[hybrid DFT (HSE06)] Ba7Sb4O in C2/m, neutral Sb vacancy (8-fold site), 36-atom cell, from the pure elements (remark: doubtful: it includes the strain energy of another functional's geometry): formation enthalpy = 3.80 eV
[DFT (r2SCAN)] Nb₂Ni₃Si in No. 166: density of states within about 0.4 eV of the Fermi energy = 1.187 states/eV per atom
[DFT (LDA)] ScNi5Al4 in P4/mmm (remark: doubtful: it includes the strain energy of another functional's geometry): formation energy = -0.64 eV/atom
[rVV10] ordered MoS₀.₅Te₁.₅ in No. 31: bulk modulus B = 42 GPa